When Ti3Ga3Al2 (space group Pmmm) is calculated with r2SCAN+SOC, the cell volume per atom is 15.6 Å3/atom.

When Tl2CuMnCl6 (space group C2/m) (spins parallel) is calculated with DFT-LDA, the cell volume per atom is 21.1 Å3/atom.

When NbSn3S3Se5 (space group Pm) is calculated with rev-vdW-DF2, the cell volume per atom is 25.0 Å3/atom.

When C4H8N2O2Se (space group P-1) (+3% uniaxial strain along [010]) is calculated with r2SCAN+D3(BJ), the cell volume per atom is 9.7 Å3/atom.